Calculated properties

Formula; Space group; Method; Result
Lu2SnC; R-3m; r2SCAN; "mass density 9.73 g cm⁻³; E_coh 5.59 eV per atom; DOS at the Fermi level 0.275 per eV per atom"
HfRu2Ir2Ga3; I-42d; r²SCAN+rVV10; "rigidity modulus 113 GPa; elastic modulus (E) 293 GPa"
BeV4Se7S; R3m, No. 160; r2SCAN; "maximum local magnetic moment 1.48 Bohr magnetons; saturation magnetic polarisation J_s 0.28 T; min(E_non-FM) − E_FM 11 meV per magnetic atom"
Li7N2H; R-3m, No. 166; r²SCAN+rVV10; "rigidity modulus 33 GPa; elastic modulus (E) 78 GPa"
Zr3SeS5; Pnma, No. 62; DD-RSH-CAM with spin-orbit coupling; calculated electronic band gap 1.64 eV
YScTe2Se2; P21; r2SCAN; magnetic moment per atom 0.00 μB/atom
LuCuZnAs2; P2/m, No. 10; r2SCAN; calculated electronic band gap 0.00 eV
BaPd5Sb4(110); I-4, No. 82; r2SCAN; E_surf 0.60 J/m2